First-principles data

holmium manganese silicide (HoMn2Si2) [I4/mmm] by PBEsol+DMFT → largest lasting moment of a d shell in the paramagnet 1.788 μB, largest instantaneous moment of a d shell 2.522 μB
V5Si3 [P63/mcm], As substituting for Si, 1 in 12 by PBEsol+DMFT → largest lasting moment of a d shell in the paramagnet 0.520 μB, largest instantaneous moment of a d shell 1.973 μB
Y2IrNiAl [Imm2] by PBEsol+DMFT → largest lasting moment of a d shell in the paramagnet 0.034 μB, largest instantaneous moment of a d shell 1.007 μB, mass enhancement of the quasiparticles 1.054
MnFe11Ir4 [Pm-3m] by PBEsol+DMFT → largest lasting moment of a d shell in the paramagnet 3.308 μB, largest instantaneous moment of a d shell 3.544 μB
copper molybdenum oxide (CuMoO4) [Cmcm], (110) surface, 14.4 Å thick by PBEsol+DMFT → largest lasting moment of a d shell in the paramagnet 0.945 μB, largest instantaneous moment of a d shell 1.611 μB
Hf-Fe-Al compound Hf2Fe3Al [P63/mmc] by PBEsol+DMFT → largest lasting moment of a d shell in the paramagnet 0.909 μB, largest instantaneous moment of a d shell 1.953 μB
V2AgS4 [Imm2] by PBEsol+DMFT → largest lasting moment of a d shell in the paramagnet 0.496 μB, largest instantaneous moment of a d shell 1.848 μB, mass enhancement of the quasiparticles 1.562
Mn-Ga-Al compound MnGaAl2 [I4/mmm], (100) surface, 3.7 Å thick by PBEsol+DMFT → largest lasting moment of a d shell in the paramagnet 1.493 μB, largest instantaneous moment of a d shell 2.342 μB, mass enhancement of the quasiparticles 3.312
cobalt aluminum silicide (Co3Al3Si) [R-3m], gallium substituting for silicon, 1-in-4 replacement by PBEsol+DMFT → largest lasting moment of a d shell in the paramagnet 0.235 μB, largest instantaneous moment of a d shell 1.312 μB
chromium boride (CrB4) [Immm], phosphorus substituting for boron, 1-in-24 replacement by PBEsol+DMFT → largest lasting moment of a d shell in the paramagnet 0.092 μB, largest instantaneous moment of a d shell 1.802 μB
Hf-Ti-Nb-Mn compound HfTiNbMn3 [I4/mmm] by PBEsol+DMFT → largest lasting moment of a d shell in the paramagnet 1.359 μB, largest instantaneous moment of a d shell 2.373 μB, mass enhancement of the quasiparticles 1.876
titanium manganese telluride (TiMnTe4) [P-3m1], phosphorus substituting for tellurium (next to 3 Ti), 1-in-16 replacement by PBEsol+DMFT → largest lasting moment of a d shell in the paramagnet 3.119 μB, largest instantaneous moment of a d shell 3.348 μB
iron iridium cobalt germanide (Fe4IrCoGe2) [P-4m2] by PBEsol+DMFT → largest lasting moment of a d shell in the paramagnet 2.533 μB, largest instantaneous moment of a d shell 2.741 μB
Sc-Ti-Ir-Ni compound ScTiIrNi [F-43m], (110) surface, 4.4 Å thick by PBEsol+DMFT → largest lasting moment of a d shell in the paramagnet 0.209 μB, largest instantaneous moment of a d shell 1.609 μB, mass enhancement of the quasiparticles 1.161
BaSrHfNbO6 [F-43m] by PBEsol+DMFT → largest lasting moment of a d shell in the paramagnet 0.364 μB, largest instantaneous moment of a d shell 1.479 μB
barium copper oxide (BaCu3O4) [Cmmm], magnesium substituting for copper (site 1 of 2), 1-in-12 replacement by PBEsol+DMFT → largest lasting moment of a d shell in the paramagnet 0.590 μB, largest instantaneous moment of a d shell 0.914 μB